Simulation summary

* ordered Hg₀.₅Zn₀.₅S₀.₅Se₀.₅ (P222₁, #17): HSE06 calculated bandgap energy 1.14 eV
* Ag2Al7 (P-31m), (11-20) surface, 7.6 Å film: MGGAC calculated bandgap energy 0.00 eV
* Sc4CoCu3 (P4/mmm), (110) surface, 4.5 Å film: HSE06 calculated bandgap energy 0.00 eV
* HfTiCu(110) slab (P4/nmm, #129), film thickness 4.3 Å: HSE06 calculated bandgap energy 0.00 eV
* Mo₂RuNi(100) slab (I4/mmm, #139), film thickness 3.8 Å: HISS calculated bandgap energy 0.00 eV
* PdNi₂P(010) slab (Cmcm, #63), film thickness 8.3 Å: HSE03 calculated bandgap energy 0.00 eV
* Sn₃Se₂S₄ (Cm, #8): HSE06+D3(BJ) calculated bandgap energy 1.55 eV
* Pb₂CN₂BrCl (Cm, #8): HSE06 calculated bandgap energy 3.19 eV